Q: What does RPBE//rev-vdW-DF2 give for c-[CCCHCHCH]* → CCHCHCHC* on Mo(110)?
A: The intrinsic activation energy of the surface step, from the adsorbed reactant is 0.86 eV.

Q: What does optB88-vdW//rev-vdW-DF2 give for CH2C(C)CH2(a) → CH2CC(a) + CH2(a) on the ruthenium (10-11) surface (remark: the same calculation in rev-vdW-DF2 missed its lab check)?
A: The intrinsic activation energy of the surface step, from the adsorbed reactant is 0.82 eV.

Task: estimate the rev-vdW-DF2 result for CC(O)CHCO(a) → CHC(C)O(a) + CO(a) on the rhodium (211) surface (remark: this method missed its lab check).
Answer: intrinsic activation energy of the surface step, from the adsorbed reactant 0.51 eV